Calculated properties

Ge, tellurium on a lattice site, neutral charge state, defect density 1×10²⁰ cm⁻³ | PBEsol (partly with r2SCAN force constants) + T-matrix and Boltzmann transport (remark: the same calculation in r2SCAN missed its lab check; from a small supercell, whose images affect the defect strongly; the host's gap nearly or wholly closes in this functional; the force constants are rough) | mean phonon-defect scattering rate from the force-constant change alone (0.5 THz): 0.068 ns⁻¹ | mean phonon-defect scattering rate from the force-constant change alone (1 THz): 1.2 ns⁻¹ | mean phonon-defect scattering rate from the force-constant change alone (1.5 THz): 11 ns⁻¹ | mean phonon-defect scattering rate from the force-constant change alone (2 THz): 40 ns⁻¹ | mean phonon-defect scattering rate from the force-constant change alone (3 THz): 26 ns⁻¹ | mean phonon-defect scattering rate from the force-constant change alone (4 THz): 8.9 ns⁻¹
N-site-doped GaN (P63mc, [Bi]/([Bi]+[N]) = 2.78%, N_Bi = 1.2×10²¹ cm⁻³), non-SOC calculation, ordered array of neutral impurities, host at its undoped r2SCAN lattice constants | HSE06 on r2SCAN geometries (remark: not checked against measurements) | computed mean energy of the third-lowest impurity band in the gap (above the valence band edge): 1.56 eV | computed bottom of the third-lowest impurity band in the gap (above the valence band edge): 1.42 eV | computed top of the third-lowest impurity band in the gap (above the valence band edge): 1.72 eV | filling of the third-lowest impurity band in the gap: 100 % | share on Bi of the third-lowest impurity band in the gap: 35 % | share on Bi's neighbors of the third-lowest impurity band in the gap: 19 %